Computed values

Formula  Space group  Method  Result
monoclinic Ag₃Pd₂Y₂  C2/m  r2SCAN  ρ × λ (worst axis) 25.0 ×10⁻¹⁶ Ω m²
ZnGaAlO4  Imma  r2SCAN  principal component of the electric field gradient at the zinc site 0.61 ×10²¹ V/m²; electric field gradient asymmetry η at the zinc nucleus 0.57; absolute value of eQV_zz/h at the zinc nucleus 1.80 MHz; highest NQR transition frequency for Zn 0.511 MHz; principal component of the electric field gradient at the gallium site -2.74 ×10²¹ V/m²; electric field gradient asymmetry η at the gallium nucleus 0.53
monoclinic Cr₃Na₃O₈V  C2  r²SCAN+U  largest sphere-integrated spin magnetisation 2.44 μB
tetragonal Nb₅Rh₂V  P4̄m2  r2SCAN  ε′(633 nm) -5.4; imaginary part of the dielectric constant at a wavelength of 633 nm 39
monoclinic Cr₂KO₄  P2/m  r²SCAN+U  unscreened Drude ħω_p 1.38 eV; lowest of the three principal unscreened plasma energies 0.21 eV; lowest volume plasmon energy Ep 1.07 eV; transparency bandwidth above the plasmon resonance 0.00 eV; solar absorptance αs (opaque) 85 %; T_lum (film thickness 10 nm) 95 %
monoclinic CsGeI₆V  C2  r²SCAN+U+rVV10  absolute value of the spin moment μS at the V site (SOC included) 2.08 μB; total spin moment (SOC included) 2.02 μB per formula unit
monoclinic AuBiOS  P2₁  r2SCAN  conduction-band effective mass 0.62 m_e
monoclinic PdPt₆Rh₂  C2/m  r2SCAN  Fermi-level density of states g(EF) in the presence of SOC 1.02 per eV per atom
CuGa3As2Te2  P-4m2  r²SCAN with spin–orbit coupling  spin-splitting energy ΔE (VB) 2 meV; valence-band spin-splitting strength αv 0.42 eV Å; conduction-electron spin splitting 0.00 meV; conduction-band spin-splitting coefficient α 0.18 eV Å
triclinic CoPaS₄U  P1̄  r2SCAN  conduction-band effective mass 7.70 m_e
rhombohedral Ag₃Cl₈Np  R3̄m  r²SCAN+rVV10  magnetic moment per atom 0.00 μB per atom
BaNi2Bi2  I4/mmm  r2SCAN  nearest-neighbour bond length d(Ni–Bi) 2.60 Å; nearest-neighbour bond length d(Ba–Ni) 3.70 Å